{"formula": "triclinic HfZr₃S₈", "sg": "P1", "case": "[100] axis strained uniaxially by -2.4%", "xc": "HSE06@PBE", "computed band gap [eV]": 1.6}
{"formula": "trigonal Ga₃PAsSb", "sg": "P3m1", "xc": "PET-OMAD-S (machine-learned potential)", "bulk modulus [GPa]": 62}
{"formula": "rhombohedral ScBi₂BO₆", "sg": "R3", "xc": "PBE", "density [g/cm³]": 6.568, "mean distance to the nearest neighbour [Å]": 1.821, "lattice constant a [Å]": 5.401, "lattice constant c [Å]": 17.11, "mean distance from the B site to its 6 nearest neighbours [Å]": 2.265}
{"formula": "SnHgS2", "sg": "P-4m2", "xc": "PBEsol", "formation energy [eV per atom]": -0.1}
{"formula": "monoclinic Ti₂PtPdSi₄", "sg": "Pm", "xc": "r2SCAN", "lattice constant a [Å]": 4.719, "lattice constant b [Å]": 3.766, "lattice constant c [Å]": 6.634, "density [g/cm³]": 7.178, "mean distance to the nearest neighbour [Å]": 2.435, "β of the conventional cell [°]": 90.66}
{"formula": "trigonal GaAlB₂N₄", "sg": "P3m1", "xc": "SevenNet-0 (machine-learned potential)", "remark": "without LO-TO splitting", "highest zone-center phonon frequency [cm⁻¹]": 1105}
{"formula": "monoclinic GeSi₃O₈", "sg": "C2", "case": "ε_biax = +0.8% in the (001) plane", "xc": "MACE-MPA-0 (machine-learned potential)", "volume [Å³ per atom]": 16}
{"formula": "tetragonal NbVN₂", "sg": "P4/mmm", "xc": "revTPSS", "density of states within about 0.2 eV of the Fermi level [states/eV per atom]": 0.687, "mean Fermi velocity [10⁵ m/s]": 4.818}